LAK on r2SCAN geometries gives a Ga atom (bonded to 5 O; 3.39 Å from the defect) at interstitial H (charge +1; as a hydroxyl; nearest metals Ga at 2.3 Å, In at 2.8 Å, Ga at 3.0 Å, Zn at 3.1 Å and Ga at 3.2 Å) in amorphous In-Ga-Zn-O (In:Ga:Zn = 1:4:1) (remark: such values missed their lab check; a learned potential made the glass; includes a lasting rearrangement of the glass) a C_Q (e²qQ/h) of ⁷¹Ga of -8.7 MHz.

HSE06 ΔSCF on r2SCAN+rVV10 geometries predicts that a Cl atom (bonded to Al of the surface; one of 2 alike) of reacted SiCl2 (split into Si (on O) and 2 × Cl (on Al)) on pristine α-Al2O3(0001) (surface concentration Γ = 0.73 nm⁻²) (remark: not checked against measurements; other products may be lower) has a Cl 2p3/2 core-level shift (CLS) from the line of Cl bound to Si in gas-phase SiCl2 of -3.18 eV.

GGA-PBEsol predicts that rhombohedral Ga2O3 in R-3c (corundum prototype, [2-1-10] tensile test, uniaxial stress state) has a Cauchy stress at 1% tensile strain of 2.78 GPa, a Cauchy stress at 2.5% tensile strain of 6.90 GPa, a Cauchy stress at 5% tensile strain of 13.3 GPa, a Cauchy stress at 7.5% tensile strain of 18.8 GPa and a Cauchy stress at 10% tensile strain of 22.9 GPa.

ωB97M-V/C-PCM//B3LYP-D4 predicts that the process S(O)2(OH)(OOH) + GeH(OH)2(GeH3) → H2SO4 + GeH(OH)2(OGeH3) in the aqueous phase (1 molar in pure water, molecules treated as undissociated, explicit solvent omitted) (remark: checked against only a few measurements) has a Gibbs free energy change for the reaction at 25 °C of -395.3 kJ mol⁻¹.

HSE06 ΔSCF on r2SCAN+rVV10 geometries predicts that a surface O atom (bonded to H and Si, and to Al of the adsorbate; donating an H bond to O; level with the adsorbate-free surface's top heavy atom) beside intact adsorbed AlMe3 on α-quartz-type SiO2(10-10) with a vicinal silanol density of 7.6 per nm² (surface concentration Γ = 0.76 nm⁻²) (remark: its lab check passed, but had no case like this) has an EB(O 1s) (adsorbate-free surface E_vac = 0, calibrated to one experimental line) of 538.87 eV and a ΔEB(O 1s) relative to the substrate line of 0.78 eV.

optB86b-vdW on r2SCAN geometries gives interstitial Au (Au_i) diffusion in hexagonal V2AlC in P63/mmc (remark: not checked against measurements) a barrier to migration parallel to the (001) plane of 0.25 eV, an upper-bound activation energy for migration in three dimensions of 8.20 eV and a formation energy of the highest transition state for Au migration, referenced to bulk Au of 3.15 eV.

ωB97X-D3(BJ) gives the WO2Cl2 + HCOOH → WO(HCOO)(OH)Cl2 addition transition state in the gas phase (step 2 of the 2-step singlet mechanism) an abs(ν_imag) of 52 cm⁻¹ and a Hirshfeld fragment charge (first reactant) of 0.03 e.

rev-vdW-DF2 predicts that an ordered monolayer of the thiol C11H22S (R-SH → RS* + ½ H2, R = undec-10-enyl) on bare Rh(111) (5.36 molecules per nm², 1 per cell) (remark: this kind of calculation missed its lab check) has a SAM thickness (uncoated surface's top atom to molecules' top atom, H atoms excluded) of 15.6 Å.

HSE06 on r2SCAN geometries predicts that crystalline GaP (F-43m) containing 6.25 Mg_Ga impurities per hundred Ga sites (1.5×10²¹ cm⁻³) (non-SOC calculation, ordered array of neutral impurities, host at its undoped r2SCAN lattice constants) (remark: not checked against measurements) has an energy shift of the top of the valence band on doping, with the cores of the host atoms lined up of 0.103 eV, a Bloch character retained by the valence band edge of 97 %, a Mg character of the VBM of 0.8 %, a CBM shift upon doping, with host-core alignment of 0.086 eV, an unfolded weight at the conduction band edge Ec of 96 % and a projection of the CBM state onto Mg of 0.9 %.

DD-r2SCAN + one-dimensional multiphonon theory with HSE06 coupling gives Au at the In position in bixbyite In2O3 (indium site having 6 oxygen neighbours, mean distance 2.18 Å, excess of spin-up over spin-down worth 1 μB at charge +1 and 0 μB at charge 0, charge 0 relaxed to a metastable form) (remark: one charge is never the lowest (negative U); the host also self-traps holes; from an extrapolated curve; such values missed their lab check badly, and real capture can be far faster) a direct non-radiative multiphonon capture cross-section for holes at 300 K, defect initially in charge state 0 of 6.6e-18 cm².

r2SCAN+rVV10 gives a freestanding (110)-oriented tetragonal HfO2 (P42/nmc) thin film with a thickness of 8 cation layers (indices in the a, b, c = 3.6, 3.6, 5.2 Å setting, adsorbate-free) (remark: not checked against measurements; it may have no barrier to the lower form; only metastable) a size of the vacuum-level shift from one face to the other of 0.07 eV.

r2SCAN + transition-state theory with a kT/h prefactor gives a C adatom dangling bond above a second-layer C, backed by three Si, near the nitrided SiO2/4H-SiC interface on the polar faces (0.5 Å into the amorphous SiO2 from interface 1, the Si face, (0001), of 4H-SiC against nitrided SiO2, total charge +1, reaction: C-H → bare C + H in a nearby bond) (remark: one path at one site in one model; a route with other bond changes is lower; the bonds that change differ from those named; an end point may not be fully relaxed; more than one step, with one saddle converged; the same calculation in HSE06 missed its lab check) a log10 of the forward rate constant (s⁻¹) from the ZPE-corrected barrier at 125 °C of -17.1 and a log10 of the forward rate constant (s⁻¹) from the ZPE-corrected barrier at 400 °C of -4.6.

ωB97M-V/C-PCM//B3LYP-D4 gives the aqueous cleavage of the Si-N bond of SiF3-NHSiF3 (a cluster model of silicon nitride) by HF2⁻ (3 further explicit waters, etchant at 1 mol/L, associative path) (remark: this method missed its lab check; ωB97M-V's Si-N barriers are far below those from measured etch rates) a maximum Gibbs energy rise from the reactants or any minimum to a later transition state at 25 °C of 38.2 kJ mol⁻¹ and a log10 k (Eyring, per bond, k in s⁻¹, 25 °C, 1 M etchant) of 6.1.

r²SCAN gives cubic Al3Sc in Pm-3m (L1₂, sheared along [100] on (001), normal and other shear stresses relaxed) (remark: past the first instability in r2SCAN) a d_min(Al–Al) at peak stress (neighbor pairs of the unstrained lattice) of 2.7 Å, a longest Al–Al bond length at peak stress (bonds as defined in the unstrained crystal) of 3.54 Å, a smallest aluminum–scandium separation at maximum stress between atoms that were neighbours at zero strain of 2.7 Å and a maximum Al–Sc bond length at peak stress (bonds as defined in the unstrained crystal) of 3.54 Å.

DD-PBE0 on HSE06 geometries gives Li at the Al position complexed with a vacancy on the N sublattice in AlN (charge -2, spin 1/2, about Cs symmetry, nucleus: Al with 4 N at 1.86 to 1.91 Å, 5.86 Å from the atom with the most spin, mean of 2 alike) (remark: the isotropic part lacks core polarization) a ²⁷Al isotropic hyperfine coupling constant of 14.9 MHz and a ²⁷Al dipolar hyperfine coupling b (A∥ = a_iso + 2b) of 1.32 MHz.

transition-state theory with Eckart tunneling on PBE0-D3(BJ)//ωB97X-D3(BJ) gives the gas-phase protolysis MoCl2F4 + HCl → MoCl3F3 + HF (remark: the same calculation in ωB97M-V missed its lab check on rates) a log10 of the bimolecular rate constant in cm³/(molecule·s) at 100 °C (high-pressure limit) of -25.2, a log10 of the bimolecular rate constant in cm³/(molecule·s) at 200 °C (high-pressure limit) of -22.8, a log10 of the bimolecular rate constant in cm³/(molecule·s) at 300 °C (high-pressure limit) of -21.1 and a log10 of the bimolecular rate constant in cm³/(molecule·s) at 400 °C (high-pressure limit) of -19.9.

ωB97M-V/SMD//B3LYP-D4 gives the aqueous cleavage of the Ge-O bond of Ge(OH)F2-OSiH3 (a cluster model of SiGe's oxide) by acid hydrolysis with H3O⁺ (3 further explicit waters, etchant at 1 mol/L, associative path) (remark: this method missed its lab check; probably too high, as the hydronium must stay beside the bond) a maximum Gibbs energy rise from the reactants or any minimum to a later transition state at 25 °C of 50.9 kJ mol⁻¹, a log10 k (Eyring, per bond, k in s⁻¹, 25 °C, 1 M etchant) of 3.9 and a decimal logarithm of the second-order Eyring rate coefficient per bond in dm³ mol⁻¹ s⁻¹ at 25 °C and infinite dilution of 3.9.

r2SCAN on HSE06 geometries predicts that Ga at the Sn position complexed with Zn at the Sn position in rutile SnO2 in P42/mnm (charge -2, spin 1/2, about Cs symmetry, nucleus: Ga with 6 O at 1.93 to 2.09 Å, part of the defect, 2.09 Å from the atom with the most spin) has a ⁶⁹Ga quadrupolar coupling constant CQ of -7.26 MHz and a Voronoi spin population of the atom of -0.008 electrons.

r2SCAN+rVV10 predicts that an adatom of As on free-standing monolayer 2H-MoS2 (remark: the same atoms are lower as another defect; not checked against measurements) has a binding energy of the free neutral atom to the sheet (positive if bound) of 0.48 eV.

ωB97M-V/C-PCM//B3LYP-D4 gives the aqueous cleavage of the Sn-O bond of Sn(CH3)2(OH)-OSn(OH)2CH3 (a cluster model of a tin-oxo resist) by acid hydrolysis with H3O⁺ (reactants plus 3 explicit H2O, etchant conc. 1 M, hydrolysis route) (remark: this method missed its lab check; no saddle was found, so a constrained structure stands in for it; includes the metal's uptake of water; the metal may hold too few waters; forms with a further bridge, which can be much lower, were left out) a relative Gibbs free energy of the Sn–O cleavage TS at 25 °C (separated reactants = 0) of -1.5 kJ mol⁻¹.

r²SCAN predicts that an In atom (with a share of the trapped electrons; neighbours O at 2.09, 2.21, 2.32 and 2.38 Å; nearest metal In at 3.03 Å; 2.85 Å from the defect) at interstitial H (charge -1; as a hydroxyl; nearest metals Zn at 2.5 Å, In at 2.6 Å, In at 2.8 Å, In at 2.9 Å and In at 3.3 Å) in amorphous In-Ga-Zn-O (In:Ga:Zn = 10:1:1) (remark: not checked against measurements; a learned potential made the glass; it may ionize in a larger cell; metals trap two of the electrons, and in HSE06 such forms are almost never as stable as charge +1; without the cell's charged background, about 0.2 eV higher per unit of positive charge; with the core hole its sign may differ) has an initial-state In 1s core-level binding energy shift relative to the In average in the defect-free film of 0.16 eV and a defect-induced initial-state shift in the In 1s binding energy of the same atom of 0.11 eV.

optB88-vdW//rev-vdW-DF2 gives bond scission in CH3CH2CH2C* yielding CH3CH2CHC* + H* on Si-terminated HfSi(210) (axes chosen so that b < c < a) (remark: the same calculation in rev-vdW-DF2 missed its lab check) an energy barrier for the surface reaction from the adsorbed initial state of 0.59 eV.

LDA predicts that polar orthorhombic Hf0.5Zr0.5O2 (No. 29) with 3.12% of the anions replaced by N and 1.56% of the O sites vacant to balance charge ((001) epitaxial film, biaxial strain of -2%, alloy modelled by one Hf16Zr16O61N2 SQS, spatially uniform switching via a tetragonal structure) (remark: not checked against measurements) has a switching barrier Eb of 38.8 meV per formula unit, a relative energy of the reversed state (initial state = 0, dopants not redistributed) of 13.3 meV per formula unit and a half of the polarisation reversal 2P_s along the c-axis of 56.7 μC/cm2.

ωB97X-D3(BJ) predicts that the product complex of the gas-phase protolysis Hf(CH3O)4 + PH3 → Hf(CH3O)3(PH2) + CH3OH (singlet) has a r(H–O) for the bond made in the reaction of 0.97 Å and a Mayer bond order of the H–O bond formed in the reaction of 0.92.